DFT results

We ran HSE06 ΔSCF on r2SCAN+rVV10 geometries on an O atom (bonded to C and Al, and to Al of the surface) of intact adsorbed AlMe2(OiPr) on a-Al2O3 functionalized with OH at 7.2 groups/nm² (coverage 0.90 per nm²) (remark: its lab check passed, but had no case like this; one small patch, and a learned potential made the glass; the surface is metastable, as it has a lower form; a bond of the surface opens) and found that its EB(O 1s) (adsorbate-free surface E_vac = 0, calibrated to one experimental line) is 537.10 eV and its oxygen 1s core-electron binding energy shift (ΔCEBE) from the same level in the substrate is 1.11 eV.